Calculated properties

BaSc2Ge3O10 [P21/m] by r²SCAN => bulk modulus 94 GPa
ZrTe3 [P21/m] by r2SCAN+rVV10 => bulk modulus 33 GPa
NaBa3PdO6 [R-3c] by r²SCAN => bulk modulus 91 GPa
AgMg2F5 [Cmcm] by r²SCAN => bulk modulus 77 GPa
Y3Cu4Ge2Si2 [Immm] by r²SCAN => bulk modulus 111 GPa
Cs8Fe2O7 [P21/c] by r2SCAN+U => bulk modulus 32 GPa
SF6 [C2/m] by r2SCAN+rVV10 => bulk modulus 13 GPa [experiment: SF6 (phase not stated): bulk modulus 2.62 GPa]
Hf6SnSb [Pm-3] by r²SCAN => bulk modulus 117 GPa